Compound	Symmetry	Theory	Result	measured
HfZrAsTe2	R3m	r2SCAN+rVV10	density 7.67 g/cm³; energy above competing phases -1 meV/atom; cohesive energy 5.28 eV/atom; states at Fermi level 0.31 per eV per atom	-
cubic HfO2	Fm-3m	r²SCAN	density 10.80 g/cm³; energy above competing phases 81 meV/atom; cohesive energy 7.74 eV/atom	density = 10.3 g/cm³ (fluorite, high-temperature phase); HfO2 (phase not stated): cohesive energy = 7.98 eV per atom (atomization enthalpy at 298 K, from measured heats, thermochemical cycle)